Crystal	System	Method	Remark	In 3d chemical shift in binding energy, referenced to the average of all In sites in the defect-free film [eV]
amorphous In-Ga-Zn oxide (In:Ga:Zn = 3:2:1)	In atom (with a share of the trapped electrons; neighbours O at 2.13, 2.13 and 2.18 Å; nearest metal Zn at 3.04 Å; 1.7 Å from the defect) at an O vacancy (charge 0; the missing O was bonded to 2 In, 1 Ga and 1 Zn; nearest metals In at 1.7 Å, Ga at 1.8 Å, Zn at 2.2 Å, In at 2.4 Å and In at 3.4 Å)	HSE06 ΔSCF on r2SCAN geometries	not checked against measurements; a learned potential made the glass	-0.37